Computed values

Task: estimate the r²SCAN result for tetragonal MoPt2Au in P4/mmm.
Answer: ΔEf -0.24 eV per atom

Task: estimate the r²SCAN result for rhombohedral Na2BaSnCl6 in R3.
Answer: ΔEf -2.02 eV per atom